Calculated properties

r2SCAN+rVV10 run on freestanding ZrO2 membrane with (101) faces and 8 cation layers, derived from the polar oIII polymorph (Pca2_1), polar axis c, with 1 × (Cl⁻ added on the positive face and H⁺ added on the negative face) per 37 Å² cell (remark: not checked against measurements) finished: surface stress along the cell's 5.06 Å edge (positive if tensile) = 0.48 N/m, surface stress perpendicular to the cell's 5.06 Å edge (positive if tensile) = 3.21 N/m, magnitude of the shear surface stress along the cell's 5.06 Å edge = 1.06 N/m
r2SCAN+rVV10 run on freestanding Hf0.5Zr0.5O2 membrane with (110) faces and 8 cation layers, derived from the polar oIII polymorph (Pca2_1), polar axis c, Hf and Zr in alternate planes, with 3 × (O replaced by 2 F) on each face per 37 Å² cell (remark: not checked against measurements; it may have no barrier to the lower form; only metastable) finished: surface stress along the cell's 5.06 Å edge (positive if tensile) = -1.00 N/m, surface stress perpendicular to the cell's 5.06 Å edge (positive if tensile) = -1.64 N/m, magnitude of the shear surface stress along the cell's 5.06 Å edge = 0.00 N/m